First-principles data

crystal; space group; case; theory; remark; result; experiment
indium metal; -; (001) film, approximately 7 Å thick, with Sn on the outermost In sites; optB86b-vdW; doubtful; near-Fermi-level density of states (DOS, window half-width ≈ 0.2 eV) 0.302 states/eV per atom; -
C₂MoTa(112̄0) surface; P6̄m2; 4.4 Å thin film; GGA-PBEsol; -; near-Fermi-level density of states (DOS, window half-width ≈ 0.2 eV) 0.666 states/eV per atom; -
orthorhombic zinc silicon nitride; -; -; GGA-PBE; doubtful: it includes the strain energy of another functional's geometry; E_form -0.72 eV atom⁻¹; -
ZrO2; Pca21; (100) surface, 10.5 Å film; GGA-PBEsol; -; specific surface energy 1.41 J m⁻²; ZrO2 (amorphous): mean surface energy 0.7 J/m² (surface enthalpy, derived from experimental data)
BaS₂Sn(010) surface; P2₁/c; 12.5 Å thin film; GGA-PBE; -; calculated energy band gap 1.86 eV; bulk BaS2Sn (monoclinic, P21/c): band gap 2.4 eV
ordered W₀.₇₅Mo₀.₂₅Si₂; Cmmm; silicon-site arsenic (AsSi) (next to 1 Mo, 5 Si and 4 W), sublattice concentration 1/24; PW91; doubtful: it includes the strain energy of another functional's geometry; energy of substitution 1.18 eV; -
Co₄Fe₅Ni(110) surface; P4/mmm; 4.0 Å thin film; WC; -; work function 4.57 eV; -
AlBP₂; Cm; -; GGA-PBEsol; -; V/N 15.7 Å^3/atom; -
HfS₂Se₂Zr; Cm; sheet, layer number N = 1; HSE06@PBE; -; calculated energy band gap 1.60 eV; -
NaFeAs; -; (100) film, about 8 Å thick (on the ordered crystal's own axes); revPBE; -; "near-Fermi-level density of states (DOS, window half-width ≈ 0.2 eV) 0.484 states/eV per atom; spin polarization around the Fermi energy -30.97 %; maximum local spin moment 1.998 μB"; -
AlGaN₃Y; Cm; -; DFT-LDA; -; effective mass of electrons 0.61 m_e; -
alpha-tantalum metal(110) surface; -; 13.9 Å thin film; rSCAN; doubtful: it includes the strain energy of another functional's geometry; specific surface energy 2.46 J m⁻²; Ta (bcc, Im-3m): mean surface energy 2.8 J/m²
zinc tin trioxide(001) surface; C2/m; 7.7 Å thin film; GGA-PBE; -; specific surface energy 0.77 J m⁻²; -
2H-SSeW; -; sheet, layer number N = 1; DFT-LDA; doubtful; conduction band minimum below the vacuum level 4.19 eV; -
Bi2Te2Se; R3m; sheet, 1 layer; HSE06@PBE; -; calculated minimum direct band gap 1.904 eV; Bi2Te2Se (R-3m): band gap 0.3 eV (n-type)
Co₂NiSi₃Ti₃; Amm2; -; GGA-PBE; -; V/N 13.1 Å^3/atom; -
rock-salt zirconium mononitride; Fm3̄m; neutral nitrogen self-interstitial (Nᵢ), supercell of 32 atoms, under zirconium-rich conditions; r²SCAN; -; formation energy E_f 6.58 eV; -
Mo₂Te₈TiW; Cm; -; rev-vdW-DF2; -; near-Fermi-level density of states (DOS, window half-width ≈ 0.4 eV) 0.398 states/eV per atom; -
AlGaIn₂O₆; R3; -; GGA-PBEsol; -; V/N 10.9 Å^3/atom; -
RhPd2; P-3m1; (0001) surface, 13.5 Å film; MACE-MPA-0 (machine-learned potential); -; specific surface energy 1.32 J m⁻²; -
Si₈VW₃(010) surface; Immm; 3.9 Å thin film; r²SCAN+rVV10; -; near-Fermi-level density of states (DOS, window half-width ≈ 0.2 eV) 1.002 states/eV per atom; -
S₄SnZr; P2/m; -; PET-MAD-S 1.6+D3(BJ) (machine-learned potential); -; V/N 23.0 Å^3/atom; -
indium gallium zinc oxide; R3m; oxygen-site fluorine (FO) (next to 1 Ga and 3 Zn), sublattice concentration 1/16; GGA-PBE; -; energy of substitution -0.18 eV; -
rhombohedral Bi; R-3m; (11-20) surface, 6.9 Å film; GGA-PBE; -; "average nearest-neighbour interatomic distance 2.951 Å; slab thickness between the outermost nuclei 4.298 Å; shortest nearest-neighbor distance 2.855 Å"; -
Se₃Te₅; Pm3̄m; -; PET-OMAD-S (machine-learned potential); -; B_0 70 GPa; -
TiCrN2; P4/mmm; -; GGA-PBE; -; "near-Fermi-level density of states (DOS, window half-width ≈ 0.2 eV) 0.350 states/eV per atom; Fermi-surface average of v_F 5.357 10⁵ m/s; spin polarization around the Fermi energy -10.66 %; maximum local spin moment 2.142 μB"; -
tetragonal indium(II) telluride; -; tellurium-site bromine (BrTe), Br doping level: 25%; GGA-PBE; -; "lattice parameter along the a axis 8.501 Å; unit-cell parameter c 7.450 Å; mean dopant-site bond length (CN = 2) 2.899 Å; ΔV_atom/V_atom -0.029 %"; -
MgSb2; P21/m; -; PET-MAD-S 1.6 (machine-learned potential); doubtful: it relaxed to a cell whose proportions differ from the given one's by over 8%; V/N 30.4 Å^3/atom; -
Mo₆S₈Sn; R3̄; neutral hydrogen in an interstitial position (Hᵢ), 30-atom cell, μ_i = μ_i(pure element); PET-MAD-S 1.6 (machine-learned potential); -; formation energy E_f 0.44 eV; -
AlIn₂N₃; Cm; nitrogen-site silicon (SiN) (site 2 of 6), Si doping level: 8.33%; r²SCAN; doubtful; "net magnetic moment of the simulation cell (spin only) 0.500 μB; maximum local spin moment 0.089 μB"; -
AlInO₃; P6₃/mmc; -; GGA-PBE; -; V/N 11.3 Å^3/atom; -
PtSeTe; P3m1; tellurium-site bromine (BrTe), sublattice concentration 1/9; GGA-PBE; doubtful: it relaxed to a cell whose proportions differ from the given one's by over 8%; energy of substitution 0.65 eV; -